DFT results

| Compound | Space group | Case | Functional | Remark | Result |
|---|---|---|---|---|---|
| ZrSi2 (zirconium silicide) | Cmcm | cleavage fracture on (010) planes, C49 structure, axes c < a < b, with a stepped cut in a cell of 3.67 × 7.37 Å | r2SCAN | not checked against measurements | relaxed W_sep (two-surface total, lowest-energy r2SCAN geometry found) 3.12 J m-2 |
| O penetration into C49-TiSi2 through its Si-terminated (021) surface | - | axes a < c < b, the most weakly bound atom of an adsorbed layer of 9.8 O atoms/nm² (8 per cell), with the others left on the surface, from its most stable site up to 2.37 Å deep to that 2.37 to 4.73 Å deep | rev-vdW-DF2 + harmonic transition-state theory | not checked against measurements; the real surface would probably be partly covered by its own adatoms; the layer reconstructs the surface, and other reconstructions may be lower; a whole plane shifted sideways, so it may depend on the slab's size; metastable, as a structure with another adatom moved lies over 1 eV lower | log₁₀ k (T = 200 °C, k in s⁻¹) -4.3; log₁₀ k (T = 300 °C, k in s⁻¹) -1.2; log₁₀ k (T = 400 °C, k in s⁻¹) 0.9 |
| Ti substituting for Ni at the (111) twin boundary in MnP-type NiSi | - | one solute atom per 1.14 nm² | PBEsol | not checked against measurements | segregation energy at the most stable site, relative to a substitutional site in bulk NiSi (negative = favorable segregation) -1.46 eV |
| sapphire (Al2O3) | - | Si_Al-Mg_Al associate, charge -1, spin 1/2, about C1 symmetry, nucleus: Mg with 6 O at 1.94 to 2.09 Å, part of the defect, 3.11 Å from the atom with the most spin | PBEsol on HSE06 geometries | this charge is never the stable one | ²⁵Mg quadrupolar coupling constant C_Q 3.32 MHz; net unpaired spin inside the atomic Voronoi polyhedron 0.001 electrons |